CaCu₂Sn in #194 / DFT (r2SCAN) / CIE 1976 lightness: 74 / redness (a*): 7 / colour coordinate b*: 3 / CIELAB chroma: 8
La₂Pd₉Sn₄ in #164 / DFT (r2SCAN) / CIE 1976 lightness: 74 / redness (a*): 9 / colour coordinate b*: 9 / CIELAB chroma: 13